Calculated properties

We ran DFT (r2SCAN) on an O atom (bonded to 1 In, 1 Ga and 2 Zn; 2.64 Å from the defect) at an O vacancy holding one H (charge +1; as H on metal; the missing O was bonded to 3 In and 1 Ga; nearest metals In at 2.1 Å, Ga at 2.2 Å, In at 2.3 Å, In at 2.7 Å and Zn at 3.0 Å) in amorphous oxide with a metal composition of In:Ga:Zn = 4:1:1 (remark: not checked against measurements; a learned potential made the glass; without the cell's charged background, about 0.2 eV higher per unit of positive charge; with the core hole its sign may differ) and found that its initial-state O 1s binding-energy shift (relative to its element's mean in the defect-free film) is 0.56 eV and its initial-state O 1s binding-energy shift (relative to the same atom without the defect) is 0.34 eV.
When the gas-phase protolysis Cu(acac)2 + CH3OH → Cu(CH3O)(acac) + Hacac (Hacac: acetylacetone (enol), acac: acetylacetonate) is calculated with ωB97X-D3(BJ), the Cu-O distance (new bond in the first product) is 1.77 Å, the Cu-O Mayer bond order (new bond in the first product) is 0.97, the Hirshfeld charge on the Cu in the first product is 0.64 e, the H-O distance (new bond in the second product) is 1.01 Å and the H-O Mayer bond order (new bond in the second product) is 0.86.
When an extra Al atom in amorphous Na2Si2O5 (mean over cells' lowest sites) is calculated with PBEsol on r²SCAN geometries (remark: not checked against measurements; a learned potential made the glass; charge or spin leaves the guest in some cells; a charge between them is left out, as it didn't stay on the guest), the transition level above valence band (+3/+1) is 2.74 eV.
When Sr-doped polar orthorhombic HfO₂ (Pca2₁) with Sr on 3.12% of cation sites and charge-compensating vacancies on 1.56% of O sites ((001) film at +2% biaxial strain, one quasi-random Hf31SrO63 cell) is calculated with r²SCAN+rVV10, the mean Bader charge of Sr is 1.60 e, the mean Bader charge of Hf is 2.73 e and the mean Bader charge of O is -1.37 e.
We ran DFT (r2SCAN) on an O atom (bonded to 2 Ga and 1 Zn; 3.16 Å from the defect) at an O vacancy (charge +2; the missing O was bonded to 1 In, 1 Ga and 2 Zn; nearest metals Ga at 2.4 Å, In at 2.5 Å, Zn at 2.5 Å, Zn at 2.8 Å and Ga at 3.2 Å) in underdense amorphous InGaZnO₄ of density 5.53 g/cm³ (remark: such values missed their lab check; a learned potential made the glass) and found that its quadrupole coupling C_Q of ¹⁷O is 5.46 MHz and its field-gradient asymmetry η is 0.62.
We ran HSE06 ΔSCF on r²SCAN+rVV10 geometries on a surface O atom (bonded to H and 2 Al, and to Hf of the adsorbate; donating 2 H bonds to O; level with the adsorbate-free surface's top heavy atom; one of 2 alike) beside the adsorbed product of the step O-H* + HfCl4 → O-HfCl3* + HCl on (0001)-oriented α-Al₂O₃ with its surface hydroxylated to 15.3 bridging OH per nm² (coverage 0.73 per nm²) (remark: its lab check passed, but had no case like this; the product may have lower forms) and found that its core-level O 1s binding energy (from the vacuum level of the adsorbate-free surface, calibrated to one measured line) is 535.95 eV and its core-level O 1s binding-energy shift (relative to the substrate's own line) is 1.80 eV.
When gaseous GaCl3(SMe2)⁺ (doublet, in loosely held pieces, cation of: trichloro(dimethyl sulfide)gallium) is calculated with ωB97X-D3(BJ), the shortest Ga-Cl distance is 2.074 Å and the Ga-S distance is 3.880 Å.
We ran r²SCAN+rVV10 on the reaction Si-O + H2 → Si-H + H-O of one molecule with one Si-O bond in hybrid organosilica glass (SiCOH) with CH₂ substituted for one in four bridging oxygens (simulation cell Si₃₂C₁₆O₄₈H₃₂) (at one 1.62 Å bond picked as typical, with the attacked Si bonded to 3 O and 1 C, and the leaving O to 2 Si at an angle of 138° to the bond, at the transition state) (remark: the glass is a bond-switching model) and found that its Bader charge of the attacked Si is 3.08 e, its Bader charge of the leaving O is -1.55 e, its Bader charge of the molecule's attacking H is -0.60 e and its Bader charge of the transferred H is 0.54 e.
We ran PBE0-D3(BJ)/SMD//B3LYP-D4 on the aqueous oxidation of the Si-Sn bond of SiF3-SnH3 (a cluster model of SiGeSn) by H2O2 (3 further explicit waters, etchant at 1 mol/L, multistep oxidation) (remark: this method missed its lab check; the change with temperature is unreliable) and found that its log10 of the Eyring rate per bond in s⁻¹ (80 °C, 1 mol/L of etchant) is 1.1.
When As on Se's site in free-standing monolayer 2H-WSe2 is calculated with dielectric-dependent range-separated hybrid r²SCAN (remark: depends on the cell's size; such values missed their lab check), the transition level above valence band (0/-1) is 0.82 eV, the transition level below conduction band (0/-1) is 1.76 eV and the transition level relative to the vacuum level (0/-1) is -4.95 eV.
We ran rev-vdW-DF2//r²SCAN+rVV10 on Mo(CO)6 adsorbed on a full inhibitor layer of N,N-dimethylaniline (bound by PhNMe2 → C8H10N* + ½ H2; 2.0 per nm²), less one molecule per cell, on W(110) (clean surface) (1.48 nm² cell) (remark: not checked against measurements; the adsorbed molecule has taken so much charge that it has all but reacted) and found that its molecular adsorption energy (negative if bound) is -4.72 eV.
We ran optB86b-vdW on parallel two-layer InSe with the top layer sliding from BccB to CaaC over an AbbA bottom layer (at +4% biaxial strain, sites lettered from the bottom, anions in capitals) (remark: the same calculation in r2SCAN+rVV10 missed its lab check; sensitive to the choice of valence shells) and found that its width of a shear domain wall (Frenkel-Kontorova model) is 2.89 nm.
We ran rev-vdW-DF2 on RhCl(PF₃)₂ adsorbed on Rh(111) with an Cl precoverage of 2.5 nm⁻² (1.57 nm² cell) (remark: this method missed its lab check on clean surfaces; it may split as it lands) and found that its adsorption energy (negative if bound) is -3.31 eV and its change in adsorption energy from the clean surface (positive if weaker) is 0.01 eV.
We ran B3LYP-D4/C-PCM on the third transition state in the aqueous cleavage of the Si-N bond of Si(NH2)3-NH2 (a cluster model of silicon nitride) by water (helped by acetic acid) (3 further explicit waters, etchant at 1 mol/L, associative path; at this point: H transfer) and found that its Si-N distance (bond to the leaving group) is 1.749 Å and its magnitude of the imaginary frequency is 602 cm-1.
When the reaction Br(g) → Br(surface) on bare Cu(110) following bromine adsorption, 5.6 × 10¹⁴ cm⁻² Br added (0.72 nm² cell) is calculated with RPBE//r²SCAN+rVV10 (remark: r2SCAN+rVV10 missed its lab check), the mean reaction energy (from zero up to this coverage) is -2.73 eV.
We ran DFT (r2SCAN) on an O atom (bonded to 3 In; 2.68 Å from the defect) at interstitial H (charge -1; as H on metal; nearest metals In at 1.8 Å, In at 1.8 Å, In at 3.2 Å, In at 3.3 Å and In at 3.5 Å) in amorphous In-Ga-Zn oxide (In:Ga:Zn = 10:1:1) (remark: such values missed their lab check; a learned potential made the glass; usually not the lowest form at this charge; includes a lasting rearrangement of the glass) and found that its quadrupole coupling C_Q of ¹⁷O is 3.16 MHz and its field-gradient asymmetry η is 0.16.
We ran DFT (r2SCAN) on the bound O–vacancy pair, with the vacancy on the Co site, in AlCo [Pm3̄m] (O next to 1 Co and 4 Al) (remark: run without spin, though r2SCAN would give the crystal moments) and found that its Bader charge of O is -1.68 e and its Bader volume of O is 10.8 Å³.
We ran r²SCAN+rVV10 on CH₃F on an otherwise clean Co(0001) surface (coverage 1.19 per nm², intact) and found that its shortest bond from adsorbate F to surface Co is 2.35 Å, its largest change in C-F bond length on adsorption is 0.024 Å and its largest change in C-H bond length on adsorption is -0.003 Å.
We ran r²SCAN+rVV10 on the reaction [C2H3O2]* + MoOCl4 → Cl* + [C2H3O2]MoOCl3* at a full inhibitor layer of acetic acid (bound by AcOH → C2H3O2* + ½ H2; 5.6 per nm²) on clean (100)-oriented TiN surface (1.78 nm² cell) (remark: not checked against measurements; an unconfirmed saddle; the adsorbed precursor is ionized, so this holds only at about one per cell) and found that its activation barrier (from the adsorbed state) is 2.20 eV.
When (0001)-oriented WZ Al₀.₆₇Sc₀.₃₃N between two shorted SrNbO₃(001) electrodes terminated by SrO planes (8 cation planes thick, ordered alloy with zigzag chains of the rarer cation, cubic perovskite SrNbO3 strained to fit the film, abrupt single-domain model, at the interface that the polarization points toward) is calculated with r²SCAN+rVV10 (remark: not checked against measurements; an electrode reconstructed), the areal density of contacts from the film's Sc to the electrode's Sr is 7.2 per nm², the shortest length of contacts from the film's Sc to the electrode's Sr is 3.29 Å and the mean length of contacts from the film's Sc to the electrode's Sr is 3.56 Å.
When the gas-phase ion-pair formation e⁻ + CoMe(CO)4 → Co(CO)4⁺ + CH3⁻ + e⁻ is calculated with ωB97M-V//ωB97X-D3(BJ) (remark: not checked against measurements; far from the other functionals; the double hybrid and the other functionals disagree; a ground state's spin is unsure), the thermochemical threshold energy at 0 K is 8.56 eV.
When diffusion of the Ni self-interstitial along the coincidence interface of NiAl(110) with bcc Ta(110) (matched at 2:3 surface cells, rotated by 0°, Ta strained by 0.1% and 0.1%) is calculated with RPBE (remark: the same calculation in r2SCAN missed its lab check; an idealized interface; a path might leave an antisite behind; may depend on the cell's width), the migration barrier (along [1-10]) is 2.03 eV, the migration barrier in the easiest direction minus the bulk's is 0.24 eV and the migration barrier in the easiest direction minus the bulk's, plus the segregation energy is -2.66 eV.
We ran harmonic transition-state theory on rev-vdW-DF2 on the reaction PF* → F* + P* on Si-terminated CoSi2(111) (remark: this method missed its lab check on barriers) and found that its log10 of the forward rate constant in s⁻¹ (200 °C) is 9.1, its log10 of the forward rate constant in s⁻¹ (300 °C) is 9.7, its log10 of the forward rate constant in s⁻¹ (400 °C) is 10.2 and its log10 of the backward rate constant in s⁻¹ (300 °C, per site at unit coverages) is 4.0.
We ran LAK with a full core hole on r²SCAN geometries on an O atom (of a hydroxyl; neighbours Zn at 2.04 Å (which has 5 O), Zn at 2.09 Å (4 O), In at 2.15 Å (6 O); H at 1.028 Å; 1.03 Å from the defect) at interstitial H (charge +1; as a hydroxyl; nearest metals Zn at 2.5 Å, Zn at 2.7 Å, In at 2.7 Å, Zn at 2.7 Å and Ga at 2.8 Å) in amorphous In-Ga-Zn oxide (In:Ga:Zn = 1:3:6) (1 eV broadening, energy scale calibrated to ZnO's measured peak) (remark: not checked against measurements; a learned potential made the glass; includes a lasting rearrangement of the glass) and found that its peak cross-section of the O K-edge absorption (the only peak) is 1.65 Mb.